DFT results

1. α-aluminum oxide, Cl_{O}-La_{Al} complex, charge 0, spin 1/2, about C1 symmetry, nucleus: La with 8 O at 2.16 to 2.81 Å and 1 Cl at 2.61 Å, part of the defect and with the most spin: HSE06 (remark: this charge is never the stable one; the isotropic part lacks core polarization) principal ¹³⁹La hyperfine value (smallest in size) 43.4 MHz, principal ¹³⁹La hyperfine value (middle in size) 51.0 MHz, principal ¹³⁹La hyperfine value (largest in size) 110 MHz
2. hexagonal La2O3 in P-3m1, F on O's site next to Ge on La's site, charge +1, spin 1/2, on the O site with 6 La at a mean 2.73 Å, about Cs symmetry, nucleus: La with 6 O at 2.33 to 2.69 Å and 1 F at 2.69 Å, 3.97 Å from the atom with the most spin, mean of 2 alike: HSE06 (remark: this charge is never the stable one; the isotropic part lacks core polarization) principal ¹³⁹La hyperfine value (smallest in size) 13.3 MHz, principal ¹³⁹La hyperfine value (middle in size) 13.6 MHz, principal ¹³⁹La hyperfine value (largest in size) 18.5 MHz
3. ordered Hf0.5Zr0.5O2 in Pc, La_{Hf}-Y_{Hf} complex, polar orthorhombic phase, Hf and Zr in alternate (001) planes, charge -1, spin 1/2, about C1 symmetry, nucleus: La with 8 O at 2.29 to 2.98 Å, part of the defect, 2.29 Å from the atom with the most spin: HSE06 (remark: this charge is never the stable one; the isotropic part lacks core polarization) principal ¹³⁹La hyperfine value (smallest in size) 80.6 MHz, principal ¹³⁹La hyperfine value (middle in size) 81.4 MHz, principal ¹³⁹La hyperfine value (largest in size) 239 MHz